| Formula | Symmetry | Theory | Result |
|---|---|---|---|
| BaSr2TeO6 | P21/c | r2SCAN meta-GGA | number of electrons in occupied 5p states per Ba atom 5.8; VBM-referenced center of mass of the occupied Ba 5p partial DOS -10.74 eV; number of electrons in occupied 5s states per Te atom 0.7; VBM-referenced center of mass of the occupied Te 5s partial DOS -8.59 eV; number of electrons in occupied 5p states per Te atom 1.2; VBM-referenced center of mass of the occupied Te 5p partial DOS -4.60 eV |
| SrNi4Si6 | I-42m | r2SCAN meta-GGA | number of electrons in occupied 3d states per Ni atom 8.9; centre of gravity of the occupied Ni 3d states with respect to the Fermi energy -3.11 eV; number of electrons in occupied 3p states per Si atom 2.9; centre of gravity of the occupied Si 3p states with respect to the Fermi energy -4.15 eV |
| C13H11ClF2N2O3 | P-1 | r²SCAN+rVV10 | number of electrons in occupied 2p states per N atom 3.6; VBM-referenced center of mass of the occupied N 2p partial DOS -3.72 eV; number of electrons in occupied 3p states per Cl atom 5.0; VBM-referenced center of mass of the occupied Cl 3p partial DOS -3.20 eV; number of electrons in occupied 2p states per F atom 5.2; VBM-referenced center of mass of the occupied F 2p partial DOS -5.86 eV |
| C8H16N6NiO4 | P21/c | r²SCAN+rVV10 | number of electrons in occupied 2p states per N atom 3.8; VBM-referenced center of mass of the occupied N 2p partial DOS -5.01 eV; number of electrons in occupied 1s states per H atom 0.6; VBM-referenced center of mass of the occupied H 1s partial DOS -6.66 eV |
| RbCdZrF7 | Cmcm | r2SCAN meta-GGA | number of electrons in occupied 4p states per Rb atom 6.0; VBM-referenced center of mass of the occupied Rb 4p partial DOS -6.98 eV; number of electrons in occupied 4d states per Cd atom 9.9; VBM-referenced center of mass of the occupied Cd 4d partial DOS -4.53 eV; number of electrons in occupied 4d states per Zr atom 1.5; VBM-referenced center of mass of the occupied Zr 4d partial DOS -2.88 eV |
| MnTaTe5 | Cmcm | r²SCAN+rVV10 | number of electrons in occupied 5p states per Te atom 4.2; centre of gravity of the occupied Te 5p states with respect to the Fermi energy -3.08 eV |
| LaNi2Zn9 | I41/amd | r2SCAN meta-GGA | number of electrons in occupied 5d states per La atom 3.1; centre of gravity of the occupied La 5d states with respect to the Fermi energy -2.23 eV; number of electrons in occupied 4f states per La atom 0.2; centre of gravity of the occupied La 4f states with respect to the Fermi energy -1.46 eV; number of electrons in occupied 3d states per Ni atom 9.1; centre of gravity of the occupied Ni 3d states with respect to the Fermi energy -1.67 eV |
| YNi2Ga | Pmma | r2SCAN meta-GGA | number of electrons in occupied 4p states per Ga atom 2.4; centre of gravity of the occupied Ga 4p states with respect to the Fermi energy -2.84 eV |
| JDF-L1 (Na2TiSi4O11·2H2O) | - | r2SCAN meta-GGA | number of electrons in occupied 3d states per Ti atom 2.0; VBM-referenced center of mass of the occupied Ti 3d partial DOS -2.20 eV; number of electrons in occupied 1s states per H atom 0.4; VBM-referenced center of mass of the occupied H 1s partial DOS -6.43 eV; number of electrons in occupied 3p states per Si atom 0.9; VBM-referenced center of mass of the occupied Si 3p partial DOS -4.61 eV |
| ScCrRh2 | P4/mmm | r2SCAN meta-GGA | number of electrons in occupied 3d states per Sc atom 1.8; centre of gravity of the occupied Sc 3d states with respect to the Fermi energy -2.77 eV; number of electrons in occupied 3d states per Cr atom 4.8; centre of gravity of the occupied Cr 3d states with respect to the Fermi energy -1.88 eV; number of electrons in occupied 4d states per Rh atom 8.4; centre of gravity of the occupied Rh 4d states with respect to the Fermi energy -2.71 eV |
| Ir2MoSi | P4/mmm | r2SCAN meta-GGA | number of electrons in occupied 5d states per Ir atom 8.0; centre of gravity of the occupied Ir 5d states with respect to the Fermi energy -4.51 eV; number of electrons in occupied 4d states per Mo atom 5.2; centre of gravity of the occupied Mo 4d states with respect to the Fermi energy -3.23 eV; number of electrons in occupied 3p states per Si atom 2.7; centre of gravity of the occupied Si 3p states with respect to the Fermi energy -6.81 eV |
| Pd2Se3 | Pmmn | r²SCAN+rVV10 | number of electrons in occupied 4d states per Pd atom 9.0; VBM-referenced center of mass of the occupied Pd 4d partial DOS -3.14 eV; number of electrons in occupied 4p states per Se atom 4.2; VBM-referenced center of mass of the occupied Se 4p partial DOS -3.89 eV |
| Pt9AgGa2 | P4/mmm | r2SCAN meta-GGA | number of electrons in occupied 5d states per Pt atom 9.0; centre of gravity of the occupied Pt 5d states with respect to the Fermi energy -3.33 eV; number of electrons in occupied 4d states per Ag atom 9.8; centre of gravity of the occupied Ag 4d states with respect to the Fermi energy -4.44 eV; number of electrons in occupied 4s states per Ga atom 1.2; centre of gravity of the occupied Ga 4s states with respect to the Fermi energy -7.20 eV |
| LaGe3 | R-3m | r2SCAN meta-GGA | number of electrons in occupied 4p states per Ge atom 2.5; centre of gravity of the occupied Ge 4p states with respect to the Fermi energy -3.24 eV |
| SrMnP2O7 | P21/c | r²SCAN+U | number of electrons in occupied 3d states per Mn atom 5.2; VBM-referenced center of mass of the occupied Mn 3d partial DOS -2.17 eV; number of electrons in occupied 3p states per P atom 1.1; VBM-referenced center of mass of the occupied P 3p partial DOS -6.28 eV; number of electrons in occupied 2p states per O atom 5.1; VBM-referenced center of mass of the occupied O 2p partial DOS -3.92 eV |
| NaCu2SnF8 | Cmmm | r²SCAN+U | number of electrons in occupied 2p states per F atom 5.7; centre of gravity of the occupied F 2p states with respect to the Fermi energy -5.92 eV |
| Sc6P3TeS2 | C2/m | r2SCAN meta-GGA | number of electrons in occupied 5p states per Te atom 4.6; centre of gravity of the occupied Te 5p states with respect to the Fermi energy -4.21 eV; number of electrons in occupied 3p states per S atom 4.9; centre of gravity of the occupied S 3p states with respect to the Fermi energy -4.94 eV |
| GdRu2Al10 | Cmcm | r2SCAN meta-GGA | number of electrons in occupied 3p states per Al atom 2.1; centre of gravity of the occupied Al 3p states with respect to the Fermi energy -3.94 eV |
| ThGe | Fm-3m | r2SCAN meta-GGA | number of electrons in occupied 4p states per Ge atom 2.9; centre of gravity of the occupied Ge 4p states with respect to the Fermi energy -1.49 eV |
| Ra2UZrO6 | Fm-3m | r²SCAN+U | number of electrons in occupied 2p states per O atom 4.9; VBM-referenced center of mass of the occupied O 2p partial DOS -4.29 eV |
| Mn2SnSe4 | Pnma | r²SCAN+rVV10 | number of electrons in occupied 3d states per Mn atom 5.3; VBM-referenced center of mass of the occupied Mn 3d partial DOS -3.21 eV; number of electrons in occupied 5s states per Sn atom 1.3; VBM-referenced center of mass of the occupied Sn 5s partial DOS -8.87 eV; number of electrons in occupied 5p states per Sn atom 2.1; number of electrons in occupied 4p states per Se atom 4.8 |
| LiCe3(PO4)4 | P1 | r²SCAN+U | number of electrons in occupied 2p states per O atom 4.9; VBM-referenced center of mass of the occupied O 2p partial DOS -4.08 eV |
| FrBeCl3 | C2/m | r²SCAN+rVV10 | number of electrons in occupied 3p states per Cl atom 5.5; VBM-referenced center of mass of the occupied Cl 3p partial DOS -1.21 eV |
| (C6H18N2)Cl2 | P-1 | r²SCAN+rVV10 | number of electrons in occupied 3p states per Cl atom 5.7; VBM-referenced center of mass of the occupied Cl 3p partial DOS -0.33 eV |